First-principles data

Crystal & Symmetry & Theory & Lowest optical phonon at the zone centre (negative if imaginary) [cm⁻¹] \\
\hline
PbCd$_2$F$_6$ & No. 139 & PET-MAD-S 1.6 (machine-learned potential) & 59.59 \\